Calculated properties

Compound; Case; Functional; Remark; Result
vacuum-separated Hf0.5Zr0.5O2 (100) slab containing 6 cation planes and constructed from the nonpolar orthorhombic structure (space group Pbcn); uncapped, strained -3% along both in-plane axes, Hf and Zr each occupying every other cation plane, face indexed on a 4.9 × 5.7 × 5.2 Å lattice; HSE06 on r2SCAN+rVV10 geometries; "not checked against measurements; it may have no barrier to the lower form; only metastable"; "γ_surf (mean of both faces, relative to the equally strained crystal) 2.01 J m-2; total energy minus that of the strain-free bulk P21/c structure 714.4 meV per cation; abs(E_vac(top face) − E_vac(bottom face)) 0.27 eV"
slab model of the orthorhombic Pca21 ZrO2 (110) surface (free-standing, 4 cation layers); bulk P ∥ c, clean slab; one-shot HSE06 on r2SCAN+rVV10 orbitals and geometries; "not checked against measurements; it may have no barrier to the lower form; only metastable"; "γ_surf (mean of both faces) 1.46 J m-2; energy with respect to the bulk monoclinic (P21/c) phase 906.3 meV per cation"